Sn2Al2GaRhSc3(010) [Amm2, #38], thickness t = 6.0 Å by r²SCAN+rVV10 -> E_vac − E_F 4.01 eV
wolframite-type zinc tungstate, Ni at the Zn position, substituted fraction x = 1/4 by HSE06 hybrid DFT -> calculated largest gap near E_F 4.374 eV, calculated highest occupied to lowest unoccupied eigenvalue gap 4.374 eV, net spin magnetization integrated over the cell 2 Bohr magnetons, largest single-site spin moment (m_max) 1.762 Bohr magnetons
MoCr [Pm-3m], (110) surface, 6.3 Å film by r2SCAN meta-GGA -> electronic density of states near the Fermi level (within about 0.2 eV) 1.112 states/eV per atom
Al2YLa [Fm-3m, #225], Zn at the Al position, substituted fraction x = 1/16 by HSE06 hybrid DFT -> substitutional energy 0.09 eV
CoZrGe(100) [P4/nmm, #129], thickness t = 7.6 Å by MS0 -> electronic density of states near the Fermi level (within about 0.2 eV) 0.588 states/eV per atom
Rb2HOBr [P21/m], (010) surface, 6.6 Å film by HSE06 hybrid DFT -> γ_surf 0.21 J m⁻²
SnSr2Sb2 [P4/mbm, #127], neutral Sb antisite on the Sn site, 30 atoms per supercell, pure elements as reference by DFT-LDA (remark: doubtful: it includes the strain energy of another functional's geometry) -> energy of formation 0.04 eV
CrNa3O4(100) [I-42m, #121], thickness t = 7.5 Å by HSE06 hybrid DFT -> conduction band minimum below the vacuum level 4.06 eV
C15 Co2Ti, Na at the Ti position, substituted fraction x = 1/8 by r2SCAN meta-GGA -> unit-cell parameter a 6.598 Å, mean distance between the dopant and its 16 nearest neighbours 2.807 Å, relative change in mean atomic volume 0.927 %
MoTi2HfN4 [P2/m, #10] by DFT (PBEsol) -> electronic density of states near the Fermi level (within about 0.4 eV) 0.451 states/eV per atom
AlFe4Si3 [P4/mmm, #123], Sn at the Al position, substituted fraction x = 1/4 by optB88-vdW -> electronic density of states near the Fermi level (within about 0.4 eV) 0.335 states/eV per atom
CsGeO6I [P312, #149], neutral H interstitial defect, 27 atoms per supercell, pure elements as reference by DFT (PBEsol) -> energy of formation -0.30 eV
AlGa3P3As [Pm, #6] by GFN1-xTB (tight binding) -> volume per atom 22.4 Å³/atom
Al3AgNi2(11-20) [P3m1, #156], thickness t = 5.6 Å by r2SCAN meta-GGA -> mean nearest-neighbour (NN) spacing 2.394 Å, distance between the top and bottom atomic planes of the slab 4.315 Å, shortest interatomic distance 2.284 Å
Al6Ge5 [R-3c, #167], Co at the Al position, substituted fraction x = 1/24 by r²SCAN+rVV10 -> substitutional energy 1.63 eV
Sc4MgCdS8 [F-43m] by DFT (PBEsol) -> volume per atom 21.4 Å³/atom